crystal, space group, system, theory, remark, result
ordered Sn0.5Ge0.5O2, I-4m2, +1.2% uniaxial strain along [001], DFT (PBE), without LO-TO splitting, highest Γ-point phonon frequency 757 cm⁻¹
Ta2Nb2CN3, P3m1, -, MACE-MPA-0 (machine-learned potential), -, E_f -0.92 eV per atom
MgCoF4, Cmmm, -, PBEsol+U, -, magnetization M 0.50 μB/atom
wurtzite AlSb, -, +0.8% biaxial strain in the (0001) plane, DFT (PBE), -, strain-induced change in total energy 1.178 meV/atom; mean in-plane normal stress in the tension-positive convention 0.897 GPa
Fe2Co3PdNi2, Pmm2, -, TPSS, -, magnetization M 1.52 μB/atom
KNbO3, P4mm, -, GW (G0W0@LDA), -, calculated bandgap energy 2.95 eV
ThTi2O6, C2/c, -1% uniaxial strain along [010], r²SCAN+rVV10, -, hole effective mass mh* harmonically averaged over directions 2.402 m0
BaGe, Cmcm, -, AM05, -, calculated bandgap energy 0.00 eV